First-principles data

With PBEsol, we obtain for ordered Hf$_{0.5}$Zr$_{0.5}$O$_2$ (space group No. 59) a calculated lowest direct bandgap of 4.183 eV.
With HSE06@PBE, we obtain for a 2D sheet of HgAu$_2$SiS$_4$ a calculated lowest direct bandgap of 1.944 eV.
Calculations on LiSbTi$_2$S$_6$ (space group No. 146) with GW (G0W0@PBE) yield a calculated lowest direct bandgap of 1.410 eV.
Calculations on NaFeF$_3$ (space group No. 63) (spin-restricted) with PBEsol (remark: doubtful) yield a calculated lowest direct bandgap of 0.352 eV.
With PBEsol, we obtain for kesterite-type Cu$_2$ZnSnS$_4$ (-3% uniaxial deformation along [001]) (remark: doubtful: the gap is so narrow that the bands may be crossed or inverted) a calculated lowest direct bandgap of 0.105 eV.
Calculations on β-Sn$_3$N$_4$ with HSE06@PBE yield a calculated lowest direct bandgap of 1.313 eV. As measured, Sn3N4 (γ, spinel, Fd-3m) has a band gap of 1.6 eV (direct, approximate).
With HSE06@PBE, we obtain for a 2D sheet of ZnWO$_4$ a calculated lowest direct bandgap of 5.669 eV.
With PBEsol, we obtain for ordered HfGe$_{0.5}$Si$_{0.5}$O$_4$ (space group No. 156) a calculated lowest direct bandgap of 3.769 eV.
With HSEsol, we obtain for ordered Ge$_{0.7}$Si$_{0.3}$ (space group No. 160) ((10-10) in-plane biaxial strain of +1.6%) a calculated lowest direct bandgap of 0.840 eV.
Calculations on a 2D sheet of ordered GeS$_{1.5}$Se$_{0.5}$ (lattice parameters set to Sn$_2$S$_3$Se values) with HSE06@PBE yield a calculated lowest direct bandgap of 1.414 eV.
With LDA, we obtain for ZnSiN$_2$ (space group No. 156) (at 3 GPa) a calculated lowest direct bandgap of 1.088 eV.
Calculations on CaHfO$_2$S (space group No. 123) with GW (G0W0@PBE) yield a calculated lowest direct bandgap of 4.277 eV.